SG4 predicts that BaSr$_5$O$_6$(010) [C2/m] (11.0-Å-thick slab) has an electron affinity of 1.15 eV.
hybrid DFT (HSE06) predicts that BeHgS$_2$(11$\bar{2}$0) [R3m] (7.5-Å-thick slab) has an electron affinity of 3.83 eV.
DFT (r2SCAN) gives LiSb$_3$O$_4$Cl$_2$ [Amm2] a CBM effective mass of 0.57 m₀.
vdW-DF2 predicts that an As-on-N substitution (site 3 of 3) in Ga$_4$N$_3$P [Pm] (1-in-12 replacement) has a calculated electronic gap between occupied and empty levels of 0.139 eV.